* the gas-phase dissociation IrCp(thf)⁺ → Ir(thf) + Cp⁺, thf: tetrahydrofuran: ωB97M-V//ωB97X-D3(BJ) (remark: not checked against measurements; includes a large, rough spin-orbit shift; a ground state's spin is unsure) dissociation energy at 0 K 6.56 eV
* the gas-phase dissociation SnCl3(NEtMe)⁻ → SnCl3 + NEtMe⁻: ωB97M-V//ωB97X-D3(BJ) (remark: not checked against measurements) dissociation energy at 0 K 3.87 eV
* gas-phase dissociation triazole⁺ → C2H2N3 (SMILES C1=NC=N[N]1) + H⁺, parent molecule: 1,2,4-triazole: ωB97M-V//ωB97X-D3(BJ) (remark: not checked against measurements) dissociation energy at 0 K 8.25 eV
* gas-phase dissociation InH2(SMe)⁺ → InH2 + SMe⁺: ωB97M-V//ωB97X-D3(BJ) (remark: not checked against measurements) dissociation energy at 0 K 3.83 eV
* the gas-phase dissociation SiH2(tBu)⁺ → SiH2 + tBu⁺: ωB97M-V//ωB97X-D3(BJ) (remark: not checked against measurements) dissociation energy at 0 K 2.11 eV
* gas-phase dissociation GeCl2(py)⁺ → GeCl2⁺ + pyridine, py: pyridine: ωB97M-V//ωB97X-D3(BJ) (remark: not checked against measurements) dissociation energy at 0 K 3.02 eV
* loss of H2O from gas-phase AlH3(OH2)⁺ to form AlH3⁺: ωB97M-V//ωB97X-D3(BJ) (remark: not checked against measurements) dissociation energy at 0 K 2.09 eV
* gas-phase dissociation SnEt2Cl⁻ → SnEt2 + Cl⁻: ωB97M-V//ωB97X-D3(BJ) (remark: not checked against measurements) dissociation energy at 0 K 1.81 eV
* NH3⁺ + Cu dissociation channel of gaseous Cu(NH3)⁺: ωB97M-V//ωB97X-D3(BJ) (remark: not checked against measurements) dissociation energy at 0 K 4.95 eV
* gas-phase dissociation GaCl(NMe2)⁻ → GaCl + NMe2⁻: ωB97M-V//ωB97X-D3(BJ) (remark: not checked against measurements) dissociation energy at 0 K 2.68 eV
* the gas-phase dissociation HfCl2(NMe2)2⁺ → HfCl2(NMe2) + NMe2⁺: ωB97M-V//ωB97X-D3(BJ) (remark: not checked against measurements; a ground state's spin is unsure; the ion is taken intact, though it has a lower isomer) dissociation energy at 0 K 5.08 eV
* gas-phase dissociation 1,3-C4H6⁺ → CH2CHCHCH + H⁺, parent molecule: 1,3-butadiene: ωB97M-V//ωB97X-D3(BJ) (remark: not checked against measurements) dissociation energy at 0 K 9.46 eV
* gas-phase dissociation ZnCpEt⁺ (rearranged) → ZnCp + C2H5⁺: ωB97M-V//ωB97X-D3(BJ) (remark: not checked against measurements) dissociation energy at 0 K 2.69 eV
* unimolecular decomposition AsH2Cl⁻ → Cl + AsH2⁻ in vacuum: ωB97M-V//ωB97X-D3(BJ) (remark: not checked against measurements) dissociation energy at 0 K 2.81 eV
* gas-phase fragmentation [ReO3H]⁺ (rearranged structure) → O⁺ + ReO2H: ωB97M-V//ωB97X-D3(BJ) (remark: not checked against measurements; a ground state's spin is unsure) dissociation energy at 0 K 10.51 eV
* the gas-phase dissociation InH(OMe)⁻ → In(OMe) + H⁻: ωB97M-V//ωB97X-D3(BJ) (remark: not checked against measurements) dissociation energy at 0 K 1.97 eV